{"formula": "interstitial C at the asymmetric 35.4° grain boundary (1 -4 1)/(-11 -4 5) (Σ27) in bcc Mo", "case": "site ranked 21 of 67 from the most stable by a learned potential, 0.79 solute atoms per nm²", "xc": "r2SCAN", "closest C-Mo approach [Å]": 2.04, "carbon solute charge by Bader partitioning [e]": -1.55, "V_Voronoi(C solute) [Å^3]": 9.8}